SrCaAl (Cmcm, no. 63) was studied in r²SCAN, where its interband ε_2 at 0.5 eV equals 36, its interband ε_2 at 0.75 eV equals 48, its interband ε_2 at 1 eV equals 28, its interband ε_2 at 1.25 eV equals 19, its interband ε_2 at 1.5 eV equals 14 and its interband ε_2 at 2 eV equals 9.2.
Mg2Rh3Sb (Cmmm, no. 65) was studied in r²SCAN, where its interband ε_2 at 0.5 eV equals 33, its interband ε_2 at 0.75 eV equals 28, its interband ε_2 at 1 eV equals 30, its interband ε_2 at 1.25 eV equals 25, its interband ε_2 at 1.5 eV equals 19 and its interband ε_2 at 2 eV equals 16.